Calculated properties

compound & symmetry & theory & remark & result \\
\hline
Sc$_{2}$ZnS$_{4}$ thiospinel & - & HSE06 with spin–orbit coupling & - & thermoelectric power of the undoped crystal at 900 K -351 μV K⁻¹ \\
BiAg$_{5}$Se$_{4}$ & Immm, #71 & HSE06 with spin–orbit coupling & - & thermopower S (undoped, c direction, 300 K) 702 μV K⁻¹; thermopower S (undoped, c direction, 600 K) 107 μV K⁻¹; thermopower S (undoped, c direction, 900 K) -117 μV K⁻¹ \\
AuP & Imma, #74 & HSE06 with spin–orbit coupling & - & thermoelectric power of the undoped crystal at 900 K -283 μV K⁻¹ \\
Ba2ZnSbP & P21/m & r2SCAN with spin–orbit coupling & The undoped crystal's own electrons and holes change the coefficient by 10 μV/K or more up to 10¹⁸ per cm³ at 600 K and up to 10¹⁹ at 900 K, and the second set's often at heavier doping and lower temperature too. Those values hang on the gap, and on giving electrons and holes the same relaxation time. r2SCAN usually makes a gap too narrow. HSE06 gives these bands a gap of 0.92 eV & thermoelectric power of the undoped crystal at 600 K 200 μV K⁻¹; thermoelectric power of the undoped crystal at 900 K 126 μV K⁻¹ \\
PdAg2S & Cmcm & r2SCAN with spin–orbit coupling & The undoped crystal's own electrons and holes change the coefficient by 10 μV/K or more up to 10²¹ per cm³ at 300 K, up to 10²¹ at 600 K and up to 10²¹ at 900 K, and the second set's often at heavier doping and lower temperature too. Those values, of which some even have their sign reversed, hang on the overlap, and on giving electrons and holes the same relaxation time. r2SCAN can close a real gap. HSE06 gives these bands no gap & thermopower S (undoped, c direction, 300 K) 0 μV K⁻¹; thermopower S (undoped, c direction, 600 K) -1 μV K⁻¹; thermopower S (undoped, c direction, 900 K) -2 μV K⁻¹ \\
SnInSbSe & R3m, #160 & r2SCAN with spin–orbit coupling & The undoped crystal's own electrons and holes change the coefficient by 10 μV/K or more up to 10²⁰ per cm³ at 300 K, up to 10²⁰ at 600 K and up to 10²¹ at 900 K, and the second set's often at heavier doping and lower temperature too. Those values hang on the overlap, and on giving electrons and holes the same relaxation time. r2SCAN can close a real gap. HSE06 gives these bands no gap & thermoelectric power of the undoped crystal at room temperature 23 μV K⁻¹; thermoelectric power of the undoped crystal at 600 K 26 μV K⁻¹; thermoelectric power of the undoped crystal at 900 K 23 μV K⁻¹ \\
Pt$_{3}$Li$_{4}$Si & R32, #155 & HSE06 with spin–orbit coupling & - & thermoelectric power of the undoped crystal at room temperature 0 μV K⁻¹; thermoelectric power of the undoped crystal at 600 K 3 μV K⁻¹; thermoelectric power of the undoped crystal at 900 K 5 μV K⁻¹ \\
CuZn2GaTe4 & I-42m & HSE06 with spin–orbit coupling & - & thermopower S (undoped, a direction, 900 K) -232 μV K⁻¹; thermopower S (undoped, c direction, 900 K) -29 μV K⁻¹ \\
AsTeSe$_{2}$ & P1, #1 & HSE06 with spin–orbit coupling & - & intrinsic thermopower along the most conductive direction at 900 K -587 μV K⁻¹; intrinsic Seebeck coefficient along the second most conductive axis at 900 K 380 μV K⁻¹; S (undoped, third-best conducting axis, 900 K) 264 μV K⁻¹ \\
HgTiO3 & R-3c & r2SCAN with spin–orbit coupling & - & thermoelectric power of the undoped crystal at 900 K -645 μV K⁻¹ \\
Al$_{6}$C$_{3}$N$_{2}$ & R$\bar{3}$m, #166 & r2SCAN with spin–orbit coupling & The undoped crystal's own electrons and holes change the coefficient by 10 μV/K or more up to 10²⁰ per cm³ at 300 K, up to 10²¹ at 600 K and up to 10²¹ at 900 K, and the second set's often at heavier doping and lower temperature too. Those values, of which some even have their sign reversed, hang on the gap, and on giving electrons and holes the same relaxation time. r2SCAN can close a real gap. HSE06 gives these bands a gap of 0.40 eV & thermopower S (undoped, a direction, 300 K) -91 μV K⁻¹; thermopower S (undoped, a direction, 600 K) -80 μV K⁻¹; thermopower S (undoped, a direction, 900 K) -74 μV K⁻¹; thermopower S (undoped, c direction, 300 K) -137 μV K⁻¹; thermopower S (undoped, c direction, 600 K) -139 μV K⁻¹; thermopower S (undoped, c direction, 900 K) -135 μV K⁻¹ \\
NiZrGe & Pnma, #62 & HSE06 with spin–orbit coupling & - & thermoelectric power of the undoped crystal at room temperature -17 μV K⁻¹; thermoelectric power of the undoped crystal at 600 K -30 μV K⁻¹; thermoelectric power of the undoped crystal at 900 K -38 μV K⁻¹ \\